## gaseous SiMe2(vinyl), name: dimethyl(vinyl)silicon
binary-encounter-Bethe (BEB) theory on G0W0 levels//ωB97X-D3(BJ) results
remark: not checked against measurements
electron-impact total ionization cross section (TICS) at 8 eV: 0.127 Å²
electron-impact total ionization cross section (TICS) at 10 eV: 0.503 Å²
electron-impact total ionization cross section (TICS) at 12 eV: 1.22 Å²
electron-impact total ionization cross section (TICS) at 15 eV: 2.90 Å²
electron-impact total ionization cross section (TICS) at 20 eV: 6.58 Å²
electron-impact total ionization cross section (TICS) at 30 eV: 11.6 Å²

## Ru(tmm)(CO)3 adsorbed on Ru(10-15) precovered with 2.4 tmm per nm², 1.69 nm² cell, tmm: trimethylenemethane
optB88-vdW//rev-vdW-DF2 results
remark: the same calculation in rev-vdW-DF2 missed its lab check on clean surfaces; a ligand is bound by another atom than usual; it may split as it lands
shift in adsorption energy vs. the clean surface (positive if weaker): 1.64 eV

## GaAl3P4 [P-43m, #215], Ru_Al, an ordered alloy
HSE06 results
emission FWHM at 300 K for electron capture in charge state +1: 0.27 eV

## low-density amorphous InGaZnO4 (5.53 g/cm³), O atom (bonded to 2 In and 1 Ga; 2.57 Å from the defect) at an O vacancy with one H 2.6 Å away (charge -1; as H on metal; the missing O was bonded to 2 In and 1 Zn; the metals nearest to the vacant site are In at 1.5 Å, In at 1.9 Å, Zn at 3.3 Å, Zn at 3.4 Å and Zn at 3.5 Å)
r2SCAN results
remark: such values missed their lab check; a learned potential made the glass; the structure isn't a minimum in HSE06; metals trap two of the electrons, and in HSE06 such forms are almost never as stable as charge +1
¹⁷O quadrupole coupling constant (C_Q): 5.74 MHz
EFG asymmetry parameter η: 0.12

## acetylacetone (enol) adsorbed on chlorinated α-Al2O3(0001), with 5.1 terminal Cl and 5.1 bridging OH per nm², coverage 0.73 per nm², intact
r2SCAN+rVV10 results
closest bonding distance of adsorbate O to surface Al: 1.91 Å
shortest donor-H-to-acceptor distance in O-H···O hydrogen bonds from the surface: 1.85 Å
largest adsorption-induced change in C-O bond length: 0.043 Å
largest adsorption-induced change in O-H bond length: -0.039 Å
maximum adsorption-induced C–C bond length change: -0.029 Å

## tetragonal rutile tin(IV) oxide, Zn_Sn, net spin 3 μB at charge +1 and 2 μB at charge 0
HSE06 results
remark: the same atoms are lower as another defect
configuration coordinate displacement ΔQ for the +1/0 transition: 3.22 amu^½ Å
max. atomic displacement, +1/0: 0.24 Å

## monoclinic HfO2 [P21/c], S on O's site next to Si on Hf's site, charge +1, spin 1/2, on the O site with 4 Hf at a mean 2.20 Å, about C1 symmetry, nucleus: Hf with 6 O at 1.99 to 2.22 Å and 1 S at 2.57 Å, 2.57 Å from the atom with the most spin
DD-PBE0 on HSE06 geometries results
remark: this charge is never the stable one; the isotropic part lacks core polarization
isotropic hyperfine coupling constant of ¹⁷⁷Hf: 4.47 MHz
dipolar ¹⁷⁷Hf hyperfine coupling constant T (A∥ = a_iso + 2T): 4.30 MHz

## amorphous ternary oxide containing indium and gallium in a mole ratio of 1 to 5, O atom (bonded to 1 In and 3 Ga; to 1 In and 2 Ga without the defect; 3.98 Å from the defect) at interstitial H (charge -1; as a hydroxyl; nearest metals Ga at 2.6 Å, In at 2.7 Å, Ga at 2.8 Å, Ga at 2.9 Å and Ga at 3.2 Å)
r2SCAN results
remark: such values missed their lab check; a learned potential made the glass; metals trap two of the electrons, and in HSE06 such forms are almost never as stable as charge +1; includes a lasting rearrangement of the glass; the sign means little, as η is near 1
¹⁷O quadrupole coupling constant (C_Q): -2.74 MHz
EFG asymmetry parameter η: 0.99

## α-quartz SiO2(0001) bearing 9.7 nm⁻² geminal silanols, OH-to-F exchanged at 6.3 nm⁻², one impact of a neutral 50 eV Ar atom, incident along the normal, aimed at a point 0.1 Å from the highest Si atom, on a line that passes 1.10 Å from F 0.1 Å above the top and 1.50 Å from O 0.4 Å below the top, slab at 0 K, depths below the host's highest atom, negative above it
r2SCAN molecular dynamics results
remark: one trajectory, not a mean
instantaneous slab kinetic energy (t = 206.9 fs): 13.03 eV
instantaneous slab kinetic energy (t = 288.5 fs): 11.43 eV

## bare AlN(10-10), ordered monolayer of the phosphonic acid C12H27O3P (R-PO(OH)2 → RPO3H* + H*, R = dodecyl, H* on a surface anion), 4.32 molecules per nm², 2 per cell
BEEF-vdW on rev-vdW-DF2 geometries results
remark: this kind of calculation missed its lab check; such changes were mostly too negative; protons moved, so the layer isn't quite the equation's product; the molecules pull a cation off the surface, and may etch it
work function shift relative to the uncoated surface, from the vacuum potential step in the absence of band bending: -0.60 eV

## amorphous ternary oxide containing indium and gallium in a mole ratio of 1 to 2, In atom (bonded to 5 O; to 6 O without the defect; 3.05 Å from the defect) at interstitial H (charge +1; as a hydroxyl; nearest metals Ga at 2.4 Å, Ga at 2.5 Å, In at 3.0 Å, Ga at 3.2 Å and Ga at 3.3 Å)
r2SCAN results
remark: not checked against measurements; a learned potential made the glass; includes a lasting rearrangement of the glass; without the cell's charged background, about 0.2 eV higher per unit of positive charge; with the core hole its sign may differ
In 1s XPS binding energy shift (initial-state approximation) referenced to the mean of all In sites in the defect-free film: -0.16 eV
In 1s binding energy shift without final-state effects, relative to the same atom in the absence of the defect: 0.02 eV

## amorphous ternary oxide containing gallium and zinc in a mole ratio of 2 to 1, Ga atom (bonded to 5 O; to 4 O without the defect; 2.49 Å from the defect) at interstitial H (charge -1; as a hydroxyl; nearest metals Ga at 2.5 Å, Zn at 2.6 Å, Ga at 2.7 Å, Zn at 2.7 Å and Zn at 2.9 Å)
r2SCAN results
remark: not checked against measurements; a learned potential made the glass; metals trap two of the electrons; includes a lasting rearrangement of the glass; without the cell's charged background, about 0.2 eV higher per unit of positive charge; with the core hole its sign may differ
Ga 1s XPS binding energy shift (initial-state approximation) referenced to the mean of all Ga sites in the defect-free film: -0.06 eV
Ga 1s binding energy shift without final-state effects, relative to the same atom in the absence of the defect: -0.48 eV

## gaseous InH3(py), name: trihydrido(pyridine)indium
binary-encounter-Bethe (BEB) theory on G0W0 levels//ωB97X-D3(BJ) results
remark: this method missed its lab check
peak electron-impact total ionization cross section (TICS): 18.7 Å²

## dissociation of adsorbed AlH3Cl into adsorbed AlH2Cl and H on Mo(110)
harmonic transition-state theory on RPBE//rev-vdW-DF2 results
remark: a bond is so stretched that an adsorbate may be little more than its pieces; the path may not begin at the reactant's pose; no saddle was found on the path
log10 k_fwd (s⁻¹) at 200 °C: 9.5
log10 k_fwd (s⁻¹) at 300 °C: 10.1
log10 k_fwd (s⁻¹) at 400 °C: 10.5

## near-interfacial oxygen vacancy in the Si4O5N2/Si(001) system, 0.8 Å into the amorphous Si4O5N2 from interface 1, total charge 0, reaction: among the atoms of Si-Si + HF, a step that breaks F-H and forms Si-F and Si-H
r2SCAN+rVV10 results
remark: one path at one site in one model; an end point may not be fully relaxed; may include a change elsewhere in the stack; not checked against measurements
initial-state energy, E_IS, with the lone neutral site and HF in the gas phase as the energy zero: 0.10 eV

## Hf0.25Zr0.75O2 (polar orthorhombic Pca2₁) doped with Sr on 6.25% of the cation sublattice and charge-balanced by vacancies on 3.12% of O sites, stress-free, one quasi-random Zr23Hf7Sr2O62 cell
r2SCAN+rVV10 results
Z*(Sr), mean: 2.64 e
Z*(Zr), mean: 5.29 e
Z*(Hf), mean: 5.22 e
Z*(O), mean: -2.64 e